DFT results

We ran PET-OMat-S (machine-learned potential) on MnMgSe2 (space group P-4m2) and found that its incompressibility is 46 GPa. When ordered In0.5Al1.5AsN (space group C2) is calculated with PET-OMAD-S+D3(BJ) (machine-learned potential), the incompressibility is 115 GPa. We ran PBEsol on HgCd3S2Se2 (space group P3m1) and found that its incompressibility is 56 GPa. We ran PBE on ordered Mg0.6Zn0.4O (space group R-3m) and found that its incompressibility is 155 GPa. When CdZn4O5 (space group R3m) is calculated with MACE-MPA-0 (machine-learned potential), the incompressibility is 115 GPa. When Co3CuTe4 (space group P2/m) is calculated with MACE-MPA-0 (machine-learned potential), the incompressibility is 86 GPa. When Rb4HgP2 (space group R-3m) is calculated with PET-OMAD-S (machine-learned potential), the incompressibility is 16 GPa. When ordered Mg0.5Cd0.25Zn0.25Se (space group C2/m) is calculated with PBEsol, the incompressibility is 70 GPa. We ran MACE-MPA-0 (machine-learned potential) on AuCa6SiN2 (space group Fm-3m) and found that its incompressibility is 56 GPa. When TaP4 (space group P4/mmm) is calculated with MACE-MPA-0 (machine-learned potential), the incompressibility is 123 GPa. We ran PET-OMAD-S (machine-learned potential) on YSc2AlN4 (space group Cm) and found that its incompressibility is 177 GPa. When ordered Ge0.5Sn2.5N4 (space group I-4) is calculated with PET-OMat-S (machine-learned potential), the incompressibility is 91 GPa. We ran PBE on PtCoSe2 (space group R-3m) and found that its incompressibility is 100 GPa. We ran SevenNet-0 (machine-learned potential) on Al8Co4Zr (space group I4/mmm) and found that its incompressibility is 132 GPa. We ran PET-MAD-S 1.6 (machine-learned potential) on Mg6SeTe5 (space group Cmmm) and found that its incompressibility is 46 GPa. When PdNiGeSi (space group Pm) is calculated with MACE-MPA-0 (machine-learned potential), the incompressibility is 137 GPa. We ran PBEsol on ordered Hf0.5Zr0.5S2 (space group P21/m) and found that its incompressibility is 83 GPa. When Al5InSb6 (space group Pmm2) is calculated with PET-MAD-S 1.6 (machine-learned potential), the incompressibility is 49 GPa. When WSSe (space group P-3m1) is calculated with PBE+D3(BJ), the incompressibility is 62 GPa. We ran PBEsol on InSc5N6 (space group P-3m1) and found that its incompressibility is 208 GPa. We ran SevenNet-l3i5 (machine-learned potential) on ordered Sn0.625Si0.375 (space group P3m1) and found that its incompressibility is 52 GPa. When ordered Zr0.25Ti0.75Si (space group Pm) is calculated with PET-MAD-S 1.6 (machine-learned potential), the incompressibility is 135 GPa. We ran PBE on cubic TiO2 (space group Fm-3m) and found that its incompressibility is 248 GPa. In the lab, TiO2 (rutile, P42/mnm) shows a bulk modulus of 203 GPa (powder, isothermal, K' assumed 4, cubic anvil press XRD). When AlIn2As3 (space group P3m1) is calculated with SevenNet-0 (machine-learned potential), the incompressibility is 50 GPa.